Task: estimate the LAK on r2SCAN geometries result for an O atom (bonded to 1 In, 2 Ga and 1 Zn; to 1 In and 2 Ga without the defect; 3.30 Å from the defect) at an O vacancy (charge +2; the missing O was bonded to 1 In and 2 Ga; nearest metals Ga at 2.4 Å, In at 2.5 Å, Ga at 2.5 Å, Zn at 2.9 Å and Zn at 3.3 Å) in amorphous In-Ga-Zn-O (In:Ga:Zn = 1:3:2) (remark: such values missed their lab check; a learned potential made the glass).
Answer: quadrupole coupling C_Q of ¹⁷O -2.80 MHz

Task: estimate the ωB97M-V/C-PCM//B3LYP-D4 with no outer waters result for the aqueous equilibrium [Ag(H2O)5]⁺ + C10H12N2O8⁴⁻ ⇌ [Ag(C10H12N2O8)(H2O)]³⁻ + 4 H2O (ligand, in any protonation state: ethylenediaminetetraacetate) (remark: the same calculation in ωB97M-V/SMD missed its lab check; a structure keeps a stray imaginary mode).
Answer: log10 of the binding constant at 25 °C 26.8

Q: What does r2SCAN+rVV10//rev-vdW-DF2 give for the reaction Ru(PhEt)(chd)* → Ru(chd)* + PhEt* on Ru(10-15) precovered with 11.8 H per nm² (1.69 nm² cell, PhEt: ethylbenzene, chd: 1,3-cyclohexadiene) (remark: the same calculation in rev-vdW-DF2 missed its lab check on clean surfaces' barriers; the barrier may be too high, as the path starts above the reactants' lowest state; the clean surface's value is doubtful)?
A: The energy of the transition state less that on the clean surface, both relative to the gas is 2.13 eV.

Q: What does DFT-HSE06 give for In on Hf's site next to Ta on Hf's site in monoclinic HfO2 (space group P21/c) (charge +1, spin 1/2, about C1 symmetry, nucleus: In with 7 O at 2.11 to 2.37 Å, part of the defect, 2.2 Å from the atom with the most spin)?
A: The quadrupole coupling eQVzz/h of ¹¹⁵In is 109 MHz, the field-gradient asymmetry η is 0.39, the net spin on the atom (in its Voronoi cell) is -0.004 electrons, the net s spin on the atom (in its PAW sphere) is -0.003 electrons and the net p spin on the atom (in its PAW sphere) is -0.005 electrons.

Task: estimate the r2SCAN+rVV10 result for the etch step (*O)SiF3 + Cl2(g) → *OCl + SiClF3(g) (Cl2 breaking the last Si-O back bond; once the site has reacted with 2 HF) on F-covered amorphous SiO2 (4.1 F atoms/nm²) (at a site where one Si atom starts bonded to F at 1.56, F at 1.57, F at 1.57, O at 1.60 Å, 1.45 nm² cell) (remark: one patch of a glass that a learned potential made; one site of one small amorphous model; the surface is metastable, as it has a lower form).
Answer: Si-Cl distance at the transition state (a bond that the reaction forms) 2.88 Å, O-Cl distance at the transition state (a bond that the reaction forms) 1.90 Å, Cl-Cl distance at the transition state (a bond that the reaction breaks) 2.25 Å, Si-O distance at the transition state (a bond that the reaction breaks) 2.85 Å and lower bound on the transition state's imaginary frequency 79 cm-1

Task: estimate the RPBE ΔSCF on r2SCAN+rVV10 geometries result for a surface Mo atom (bonded to 10 Mo, and to Zn and C of the adsorbate; 0.1 Å above the adsorbate-free surface's top heavy atom) beside intact adsorbed ZnMe2 on pristine Mo(110) (coverage 0.89 per nm²) (remark: its lab check passed, but had no case like this; at best metastable, as a reacted form is lower).
Answer: core-level Mo 3d5/2 binding energy (from the Fermi level, calibrated to one measured line) 227.74 eV and core-level Mo 3d5/2 binding-energy shift (relative to the substrate's own line) -0.16 eV

Q: What does LAK on r2SCAN geometries give for a Ga atom (bonded to 5 O; 3.67 Å from the defect) at interstitial H (charge -1; as H on metal; nearest metals In at 1.7 Å, In at 3.0 Å, Ga at 3.1 Å, Ga at 3.3 Å and Ga at 3.6 Å) in amorphous In-Ga-Zn-O (In:Ga:Zn = 2:3:1) (remark: such values missed their lab check; a learned potential made the glass; usually not the lowest form at this charge; the sign means little, as η is near 1)?
A: The quadrupole coupling C_Q of ⁷¹Ga is 10.4 MHz.

Task: estimate the ωB97M(2) with measured sublimation enthalpies and rev-vdW-DF2's formation energy of the solid result for the reaction Cu(hfac)(cod)(g) + 3 Al(CH3)3(g) → CuAl2(s) + Al(hfac)(CH3)2(g) + cod(g) + 7/8 CH3CCH(g) + 35/8 CH4(g) (cod: 1,5-cyclooctadiene, hfac: hexafluoroacetylacetonate) (remark: the same calculation in ωB97M-V missed its lab check).
Answer: reaction enthalpy at 298 K -2.29 eV

Task: estimate the PBEsol on r2SCAN geometries result for Os diffusion via vacancies in hexagonal WC (space group P-6m2) (on C's site, paired with a vacancy of C) (remark: not checked against measurements; the host rearranges differently round the pair and the lone vacancy).
Answer: solute-vacancy binding energy (positive if they attract) 1.51 eV

Task: estimate the one-shot HSE06 on r2SCAN+rVV10 orbitals and geometries result for a self-standing TiO2(111) film of 4 cationic layers derived from the bulk brookite structure (indexed on a 9.2 × 5.4 × 5.1 Å cell, with 7 H2O taken up on each face per 74 Å² cell) (remark: not checked against measurements; some molecules are loosely bound and turn easily; sensitive to the arrangement of H).
Answer: change in ionisation energy from the bare film (from the bulk band edge, mean of both faces) -0.62 eV

Task: estimate the r2SCAN+rVV10 result for MoO2Cl2 adsorbed on bare Nb(110) (coverage 0.81 per nm², intact) (remark: partly dissociated, with a bond stretched by over 18%).
Answer: deformation energy of the surface 0.62 eV, deformation energy of the adsorbate 9.38 eV, interaction energy of the deformed adsorbate and surface -17.66 eV, nonlocal dispersion term of the adsorption energy -0.70 eV, zero-point energy change on adsorption -0.01 eV and highest harmonic wavenumber of the adsorbate 478 cm-1

Task: estimate the ωB97M-V/SMD//B3LYP-D4 result for the second intermediate in the aqueous cleavage of the Si-Si bond of SiH2(OH)-SiH3 (a cluster model of silicon) by HF2⁻ with NH4⁺ (3 further explicit waters, etchant at 1 mol/L, its parts already together, associative path; at this point: adduct).
Answer: Si-Si Wiberg bond order (bond to the leaving group) 0.86, intrinsic atomic orbital charge on the central Si 1.02 e and intrinsic atomic orbital charge on the leaving Si 0.23 e

Task: estimate the r2SCAN + harmonic transition-state theory result for S diffusing interstitially in cubic CoSi (space group P213) (under 1 bar each of H2S and H2, as if the solution stayed dilute and no compound formed) (remark: not checked against measurements; the small cell strains the interstitial, raising its energy; the small cell strains the saddle, raising its energy).
Answer: log10 of the permeability in atoms/(m s) (100 °C) -84.5, log10 of the permeability in atoms/(m s) (400 °C) -38.6 and log10 of the permeability in atoms/(m s) (800 °C) -17.2

Task: estimate the DFT-r2SCAN result for a Zn atom (bonded to 4 O; 3.54 Å from the defect) at an O vacancy (charge 0; the missing O was bonded to 1 In and 2 Zn; nearest metals Zn at 1.7 Å, In at 1.8 Å, Zn at 2.4 Å, In at 3.5 Å and In at 3.5 Å) in amorphous In-Zn-O with In:Zn = 2:1 (remark: such values missed their lab check; a learned potential made the glass; includes a lasting rearrangement of the glass).
Answer: quadrupole coupling C_Q of ⁶⁷Zn 16.7 MHz and field-gradient asymmetry η 0.69

Task: estimate the r2SCAN + T-matrix and Boltzmann transport result for a Mn interstitial defect (Mn(i)) in 3C-SiC (charge +2, 5 unpaired electrons, no free-carrier scattering, 1e20 defects/cm³) (remark: this method missed its lab check on dopants that give free carriers; the defect's scattering is probably a little low; leaves out scattering by the defect's spin or reorientation; may not be converged in the phonon mesh).
Answer: lattice thermal conductivity at 300 K (free paths limited by boundaries to 20 nm) 27.3 W/(m K), lattice thermal conductivity at 300 K (free paths limited by boundaries to 100 nm) 56.1 W/(m K) and lattice thermal conductivity at 300 K (free paths limited by boundaries to 1000 nm) 97.8 W/(m K)

Task: estimate the DD-RSH-CAM result for a Pt-on-Li substitution (PtLi) in ferroelectric LiNbO3 (remark: spin-orbit coupling matters here, and is left out; less sure for a partly filled d or f shell; the carriers may be the host's own; a charge may not be stable; a less sure level).
Answer: transition level above valence band (-1/-2) 5.57 eV and transition level below conduction band (-1/-2) 0.63 eV

Task: estimate the rev-vdW-DF2 result for OH adsorbed on Ir(211) with an F precoverage of 12.8 nm⁻² (1.09 nm² cell) (remark: the layer rearranges into a higher form than its reference, and a lower one may exist).
Answer: net Bader charge on the adsorbate -0.27 e, work function change on adsorption -0.04 eV and highest harmonic wavenumber of the adsorbate 2604 cm-1

Q: What does r2SCAN on HSE06 geometries give for a Ni interstitial defect (Ni(i)) in corundum (Al2O3) (charge +3, spin 1/2, about Ci symmetry, nucleus: O with 4 Al at 1.84 to 1.99 Å, 4.63 Å from the atom with the most spin, mean of 2 alike)?
A: The quadrupole coupling eQVzz/h of ¹⁷O is 2.26 MHz and the net spin on the atom (in its Voronoi cell) is 0.005 electrons.

Task: estimate the DFT-r2SCAN result for Cd on Zr's site in monoclinic ZrO2 (space group P21/c) (net spin 0 μB at charge 0 and 1 μB at charge -1) (remark: one charge is never the lowest (negative U); from an extrapolated curve; such values missed their lab check).
Answer: relaxation energy (charge 0, from the geometry of charge -1) 3.34 eV and relaxation energy (charge -1, from the geometry of charge 0) 3.83 eV

Q: What does DFT-r2SCAN give for an O atom (bonded to 2 Ga and 2 Zn; 3.20 Å from the defect) at interstitial H (charge +1; as a hydroxyl; nearest metals Zn at 2.3 Å, Zn at 2.5 Å, Zn at 2.5 Å, Zn at 2.6 Å and Ga at 2.8 Å) in amorphous In-Ga-Zn oxide (In:Ga:Zn = 2:1:3) (remark: not checked against measurements; a learned potential made the glass; without the cell's charged background, about 0.2 eV higher per unit of positive charge; with the core hole its sign may differ)?
A: The initial-state O 1s binding-energy shift (relative to its element's mean in the defect-free film) is -0.45 eV and the initial-state O 1s binding-energy shift (relative to the same atom without the defect) is 0.07 eV.

Q: What does r2SCAN with a full core hole give for an O atom (neighbours Ga at 1.96 Å (which has 4 O), Ga at 1.97 Å (4 O), In at 2.17 Å (4 O); 2.24 Å from the defect) at an O vacancy (charge +2; the missing O was bonded to 3 In and 1 Ga; nearest metals Ga at 2.0 Å, In at 2.3 Å, In at 2.7 Å, In at 2.8 Å and In at 3.1 Å) in amorphous In-Ga-O with In:Ga = 3:1 (1 eV broadening, energy scale calibrated to ZnO's measured peak) (remark: such values missed their lab check; a learned potential made the glass)?
A: The onset of the O K-edge absorption (where the cross-section reaches 0.25 Mb) is 531.94 eV, the centroid of the O K-edge absorption (over 528 to 548 eV) is 538.17 eV, the peak energy of the O K-edge absorption (1st of 3 peaks) is 533.4 eV, the peak energy of the O K-edge absorption (2nd of 3 peaks) is 536.2 eV and the peak energy of the O K-edge absorption (3rd of 3 peaks) is 541.1 eV.

Q: What does DFT-r2SCAN give for BAs (space group F-43m) (under a constant hydrostatic pressure of 4 GPa, in tension along [100], other stresses relaxed, stress and strain counted from the hydrostatic state)?
A: The transverse strain (along [010], at 1% tensile strain) is -0.2 %, the transverse strain (along [010], at 2.5% tensile strain) is -0.5 %, the transverse strain (along [010], at 5% tensile strain) is -0.9 %, the transverse strain (along [010], at 7.5% tensile strain) is -1.2 %, the transverse strain (along [010], at 10% tensile strain) is -1.4 % and the transverse strain (along [010], at 12.5% tensile strain) is -1.6 %.

Q: What does r2SCAN ΔSCF on HSE06 geometries give for a Hf atom (bonded to 6 O at 1.92 to 2.41 Å; 2.5 Å from the defect's centre; 0.6 Å into the amorphous HfO2 from the interface) at an O vacancy with added NH (charge +6; 1.6 Å into the amorphous InGaZn4O7 from the interface) in a stack of non-crystalline HfO2 layer over a non-crystalline InGaZn4O7 underlayer (remark: atoms' shifts narrowly missed their lab check; one small model of the interface; includes a wider rearrangement of the stack; an unsure alignment; atoms move off their sites; the passivant doesn't stay bonded at the defect; the frozen core made Hf's shifts 21% too large in test molecules)?
A: The core-level Hf 4f binding-energy shift (relative to the same atom without the defect) is 0.38 eV.

Task: estimate the DFT-r2SCAN result for an O atom (bonded to 1 In and 2 Ga; 3.07 Å from the defect) at an O vacancy with one H 2.6 Å away (charge -1; as H on metal; the missing O was bonded to 2 In and 1 Ga; the metals nearest to the vacant site are Ga at 1.6 Å, In at 1.9 Å, In at 2.0 Å, Ga at 3.6 Å and In at 3.7 Å) in amorphous In-Ga oxide (In:Ga = 1:1) (remark: not checked against measurements; a learned potential made the glass; metals trap two of the electrons, and in HSE06 such forms are almost never as stable as charge +1; without the cell's charged background, about 0.2 eV higher per unit of positive charge; with the core hole its sign may differ).
Answer: initial-state O 1s binding-energy shift (relative to its element's mean in the defect-free film) -0.22 eV and initial-state O 1s binding-energy shift (relative to the same atom without the defect) -0.27 eV

Task: estimate the DFT-r2SCAN result for the complex formed by a Be-on-Ga substitution and a S-on-O substitution (BeGa–SO) in monoclinic Ga2O3 (in its lowest form at each charge) (remark: not checked against measurements).
Answer: lowest principal value of the elastic dipole (positive if it expands the crystal) (charge -1, Fermi level at the valence band top) 0.9 eV, middle principal value of the elastic dipole (positive if it expands the crystal) (charge -1, Fermi level at the valence band top) 1.1 eV and highest principal value of the elastic dipole (positive if it expands the crystal) (charge -1, Fermi level at the valence band top) 10.9 eV

Q: What does rev-vdW-DF2 give for the reaction MoOCl4(g) + 3 SiH4(g) → MoSi2(s) + SiCl4(g) + 5 H2(g) + H2O(g) (remark: this method missed its lab check, putting depositions too far uphill)?
A: The electronic reaction energy is -4.17 eV, the reaction free energy with each gas at 1 bar (200 °C) is -5.53 eV, the reaction free energy with each gas at 1 bar (300 °C) is -5.82 eV and the reaction free energy with each gas at 1 bar (400 °C) is -6.11 eV.

Q: What does r2SCAN+rVV10//rev-vdW-DF2 give for the reaction Rh(cod)(Cp)* → Rh(Cp)* + cod* on Rh(211) precovered with 7.3 CO per nm² (1.78 nm² cell, cod: 1,5-cyclooctadiene) (remark: the same calculation in rev-vdW-DF2 missed its lab check on clean surfaces' barriers; an adsorbate's ring lies on the surface, and has nearly left its metal; the barrier may be far too high, as the path may not begin at the reactant's lowest pose; DFT didn't follow the whole path; the slab's lower magnetic state isn't used)?
A: The activation barrier from the adsorbed reactant is 0.94 eV.

Q: What does DFT-HSE06 give for an N vacancy with added OH near the interface of Si3N4 on the polar faces of GaN (1.4 Å into the GaN from interface 1, the Ga face, (0001), of GaN against Si3N4) (remark: one site in one model; the passivant doesn't stay bonded at the defect)?
A: The net spin moment (charge state 0) is 0.00 μB.

Q: What does r2SCAN+rVV10 give for Ir/InP(110) (single adatom, bare surface) (including any reaction with the surface) (remark: this method missed its lab check; it reacts with the surface, and a lower structure may well be missing)?
A: The binding energy against the free atom (positive if bound) is 6.34 eV.

Q: What does optB88-vdW//rev-vdW-DF2 give for the reaction tmm* → CH2C(CH)CH2* + H* on Al/Cu-terminated η2-CuAl(001) (axes b < c < a) (tmm: trimethylenemethane) (remark: the same calculation in rev-vdW-DF2 missed its lab check)?
A: The activation barrier from the adsorbed reactant is 1.94 eV.

Task: estimate the DFT-HSE06 result for Mn on Ga's site next to Zn on Ga's site in wurtzite GaN (space group P63mc) (charge -1, spin 2, about Cs symmetry, nucleus: Ga with 4 N at 1.91 to 1.96 Å, 3.17 Å from the atom with the most spin, mean of 2 alike) (remark: the isotropic part lacks core polarization).
Answer: isotropic ⁶⁹Ga hyperfine coupling a 25.3 MHz and axial ⁶⁹Ga hyperfine coupling b (A∥ = a + 2b) 1.55 MHz

Q: What does r2SCAN+rVV10 give for a free-standing (100) film of 7 cation layers cut from rock salt (Fm-3m) MgO (3×3 cell, bare, doped with 1 Ba for Mg per 79 Å² cell, dopants in the outermost cation layer) (remark: not checked against measurements; the k-mesh can miss a band edge)?
A: The ionisation energy (face near the dopants) is 4.10 eV, the ionisation energy (far face) is 5.48 eV, the electron affinity (face near the dopants) is 0.69 eV, the electron affinity (far face) is 2.07 eV and the calculated band gap (counting any surface states) is 3.40 eV.